harmonic transition-state theory on r2SCAN+rVV10//rev-vdW-DF2 run on reaction Ru(CH2CHCH2)2(cod)* → Ru(CH2CHCH2)(CH2CCH2)(cod)* + H* on Ru(0001) precovered with 7.5 O per nm², 1.59 nm² cell, cod: 1,5-cyclooctadiene (remark: the same calculation in rev-vdW-DF2 missed its lab check on clean surfaces' barriers; may be too fast, as any rise to the separated fragments isn't counted) finished: log10 of the rate constant of the forward reaction in s⁻¹ at 200 °C = 3.2, log10 of the rate constant of the forward reaction in s⁻¹ at 300 °C = 4.9, log10 of the rate constant of the forward reaction in s⁻¹ at 400 °C = 6.0
harmonic transition-state theory on optB88-vdW//rev-vdW-DF2 run on H2* → 2 H* on EtCp/Ir(211) at 2.2 EtCp nm⁻², simulation cell of 1.82 nm² in the surface plane (remark: the same calculation in rev-vdW-DF2 missed its lab check on clean surfaces' barriers; the saddle is mainly another motion than the bond's breaking) finished: log10 of the rate constant of the forward reaction in s⁻¹ at 200 °C = 10.2, log10 of the rate constant of the forward reaction in s⁻¹ at 300 °C = 10.4, log10 of the rate constant of the forward reaction in s⁻¹ at 400 °C = 10.5, base-10 logarithm of the per-site reverse rate constant in s⁻¹ at 300 °C and unit coverages = 2.6
harmonic transition-state theory on RPBE//rev-vdW-DF2 run on reaction Ti(N(CH3)2)2Cl2* → Ti(CH3NCH2)(N(CH3)2)Cl2* + H* on Si-terminated C54-TiSi2(111) precovered with 8.8 Si per nm², simulation cell of 1.36 nm² in the surface plane (remark: may be too fast, as any rise to the separated fragments isn't counted; the reactant is unbound in this method, so this means little) finished: log10 of the rate constant of the forward reaction in s⁻¹ at 200 °C = 7.6, log10 of the rate constant of the forward reaction in s⁻¹ at 300 °C = 8.7, log10 of the rate constant of the forward reaction in s⁻¹ at 400 °C = 9.4
harmonic transition-state theory on RPBE//rev-vdW-DF2 run on the reaction (CH3)2NNH2* → N(CH3)2* + NH2* on Mo(110) precovered with 1.8 CH2CHCHCH2 per nm², 1.12 nm² cell (remark: the layer has a lower arrangement that the search missed; may be too fast, as any rise to the separated fragments isn't counted) finished: log10 of the rate constant of the forward reaction in s⁻¹ at 200 °C = 12.7, log10 of the rate constant of the forward reaction in s⁻¹ at 300 °C = 12.9, log10 of the rate constant of the forward reaction in s⁻¹ at 400 °C = 13.1
harmonic transition-state theory on r2SCAN+rVV10//rev-vdW-DF2 run on H loss from cyclo[CH2CH2CH2CH2CH2CH2CH2CH2]* to the surface, giving cyclo[CH2CH2CH2CH2CH2CH2CH2CH]* + H*, on Rh(100) (remark: the same calculation in rev-vdW-DF2 missed its lab check on barriers) finished: log10 of the rate constant of the forward reaction in s⁻¹ at 200 °C = 9.7, log10 of the rate constant of the forward reaction in s⁻¹ at 300 °C = 10.3, log10 of the rate constant of the forward reaction in s⁻¹ at 400 °C = 10.7, base-10 logarithm of the per-site reverse rate constant in s⁻¹ at 300 °C and unit coverages = 8.2, log10 of the reaction probability per incident gas molecule at 300 °C = 0.0
harmonic transition-state theory on rev-vdW-DF2 run on reaction Ni(CH2CHCH2)(Cp)* → Ni(cyclo[CCHCHCHCH])(CH2CHCH2)* + H* on Al/Ni-terminated NiAl(110) precovered with 5.3 CH3 per nm², simulation cell of 0.94 nm² in the surface plane (remark: this method missed its lab check on clean surfaces' barriers; may be too fast, as any rise to the separated fragments isn't counted) finished: log10 of the rate constant of the forward reaction in s⁻¹ at 200 °C = 3.4, log10 of the rate constant of the forward reaction in s⁻¹ at 300 °C = 5.0, log10 of the rate constant of the forward reaction in s⁻¹ at 400 °C = 6.1, common logarithm of the reaction probability per surface collision from the gas phase at 300 °C, layer blocking not included = -6.5
harmonic transition-state theory on rev-vdW-DF2 run on RuF5* + AlCl3* → AlCl3F* + RuF4* on RuAl(110) (Al/Ru termination) (remark: this method missed its lab check on barriers; the path may rise further; only an estimate, as no saddle converged; further bonds break past the saddle) finished: log10 of the forward reaction rate per site in s⁻¹ at unit coverages and 200 °C = 11.7, log10 of the forward reaction rate per site in s⁻¹ at unit coverages and 300 °C = 11.9, log10 of the forward reaction rate per site in s⁻¹ at unit coverages and 400 °C = 12.0, base-10 logarithm of the per-site reverse rate constant in s⁻¹ at 300 °C and unit coverages = 1.3
harmonic transition-state theory on rev-vdW-DF2 run on reaction Co(iPr-dad)2* → Co(iPr-dad)* + iPr-dad* on Si-terminated CoSi2(111) precovered with 16.1 Si per nm², 1.49 nm² cell, iPr-dad: 1,4-diisopropyl-1,4-diazabutadiene (remark: this method missed its lab check on clean surfaces' barriers; the surface itself rearranges; only an estimate, as no saddle converged; may be too fast, as any rise to the separated fragments isn't counted) finished: log10 of the rate constant of the forward reaction in s⁻¹ at 200 °C = -4.6, log10 of the rate constant of the forward reaction in s⁻¹ at 300 °C = -1.6, log10 of the rate constant of the forward reaction in s⁻¹ at 400 °C = 0.5, log10 of the reaction probability per incident gas molecule at 300 °C = -8.8
harmonic transition-state theory on RPBE//rev-vdW-DF2 run on reaction Al(C2H5)* → Al* + C2H5* on Al/Cu-terminated θ-CuAl2(101) finished: log10 of the rate constant of the forward reaction in s⁻¹ at 200 °C = 2.2, log10 of the rate constant of the forward reaction in s⁻¹ at 300 °C = 4.0, log10 of the rate constant of the forward reaction in s⁻¹ at 400 °C = 5.2, base-10 logarithm of the per-site reverse rate constant in s⁻¹ at 300 °C and unit coverages = 6.1
harmonic transition-state theory on r2SCAN+rVV10//rev-vdW-DF2 run on conversion of adsorbed Hf(NH)I4 and adsorbed hydrogen into adsorbed Hf(NH)I3 and adsorbed HI on Hf/N-terminated HfN(100) (remark: the same calculation in rev-vdW-DF2 missed its lab check on barriers; a much lower path may exist; the path's real top is probably higher; only an estimate, as no saddle converged; a reactant or product has no intact minimum) finished: log10 of the forward reaction rate per site in s⁻¹ at unit coverages and 200 °C = -13.0, log10 of the forward reaction rate per site in s⁻¹ at unit coverages and 300 °C = -8.4, log10 of the forward reaction rate per site in s⁻¹ at unit coverages and 400 °C = -5.2
harmonic transition-state theory on rev-vdW-DF2 run on reaction CO* → C* + O* on Al-terminated D023-ZrAl3(110) (remark: this method missed its lab check on barriers; no saddle was found on the path) finished: log10 of the rate constant of the forward reaction in s⁻¹ at 200 °C = 8.4, log10 of the rate constant of the forward reaction in s⁻¹ at 300 °C = 9.1, log10 of the rate constant of the forward reaction in s⁻¹ at 400 °C = 9.6, base-10 logarithm of the per-site reverse rate constant in s⁻¹ at 300 °C and unit coverages = -3.6, log10 of the reaction probability per incident gas molecule at 300 °C = 0.0
harmonic transition-state theory on rev-vdW-DF2 run on reaction CHCHCHCHCHO* + O* → CHCHCHCHCO* + OH* on the Pt(111) surface (remark: this method missed its lab check on barriers) finished: log10 of the forward reaction rate per site in s⁻¹ at unit coverages and 200 °C = 1.6, log10 of the forward reaction rate per site in s⁻¹ at unit coverages and 300 °C = 3.6, log10 of the forward reaction rate per site in s⁻¹ at unit coverages and 400 °C = 5.0, base-10 logarithm of the per-site reverse rate constant in s⁻¹ at 300 °C and unit coverages = -0.6